Computed values

r2SCAN+rVV10 gives a gain peak (mostly the antisymmetric O-C stretch of CH bonded to two O) in the infrared difference spectrum (after less before, reacting groups only, field normal to the surface, 20 cm-1 line width) of the step O-HfCl3* + HCOOH → O-HfCl2(O2CH)* + HCl (earlier: HfCl4 binds at O-H and loses Cl as HCl) on OH-terminated α-cristobalite SiO₂(101) with 4.9 single Si-OH groups per nm² (A_cell = 1.6 nm²) (remark: such values missed their lab check in r2SCAN+rVV10; the product may have lower forms) a harmonic vibrational frequency of 1586 1/cm.